First-principles data

GFN1-xTB (tight binding) gives orthorhombic CoNi3Si8 (space group Cmmm) (+1.5% uniaxial strain along [010]) a volume of 14.6 Å³/atom.
MACE-MPA-0 (machine-learned potential) predicts that hexagonal NbMoN2 (space group P-6m2) (at 5 GPa) has a volume of 10.3 Å³/atom.